DFT results

With r²SCAN, we obtain for Mn₇SnN₂ (P4/mmm) a total ms (with SOC) of 2.78 μB per formula unit. With r²SCAN, we obtain for Ti₂RhAl₃ (P6₃/mmc) an atomic volume of 15.5 A^3/atom.